Within r2SCAN meta-GGA, AgLaMn2O9Sr3 (P321, #150) is found to have a total magnetic moment per atom of 0.00 μB/atom.
Within r2SCAN+rVV10, K6MnZrTiO4F8 (C2/m) is found to have a total magnetic moment per atom of 0.00 μB/atom.
Lu3Pt4 (R-3, #148) was studied in r2SCAN meta-GGA, where its total magnetic moment per atom equals 0.00 μB/atom.
PdSe4Sn (P2/c, #13) was studied in HSE06+D3, where its total magnetic moment per atom equals 0.00 μB/atom.
galena (PbS) was studied in optB86b-vdW, where its total magnetic moment per atom equals 0.00 μB/atom.
In2NiSr6 (P-62m, #189) was studied in r2SCAN meta-GGA, where its total magnetic moment per atom equals 0.00 μB/atom.
ScZr4Os5 (R-3m) was studied in r2SCAN meta-GGA, where its total magnetic moment per atom equals 0.00 μB/atom.
Within r2SCAN+rVV10, Se6TaTlW2 (P-62m, #189) is found to have a total magnetic moment per atom of 0.00 μB/atom.
Hf2N4NbTi (I-4m2, #119) was studied in r2SCAN meta-GGA (remark: the magnetic order is undecided), where its total magnetic moment per atom equals 0.00 μB/atom.
KNb3O8 (Cmcm, #63) was studied in r2SCAN+rVV10, where its total magnetic moment per atom equals 0.00 μB/atom.
AlGa2LiMg6Te9 (C222, #21) was studied in r2SCAN+rVV10, where its total magnetic moment per atom equals 0.00 μB/atom.
CuIPb4Se4 (P3m1, #156) was studied in HSEsol, where its total magnetic moment per atom equals 0.00 μB/atom.
Within r2SCAN meta-GGA, S3Sc4 (R-3m, #166) is found to have a total magnetic moment per atom of 0.00 μB/atom.
Au2Cl6ScTl (C2/m, #12) was studied in HSEsol, where its total magnetic moment per atom equals 0.00 μB/atom.
AgCoNiO4 (P21/m, #11) was studied in HSEsol, where its total magnetic moment per atom equals 0.00 μB/atom.
O9Rb4Re2 (C2/c, #15) was studied in r2SCAN0, where its total magnetic moment per atom equals 0.00 μB/atom.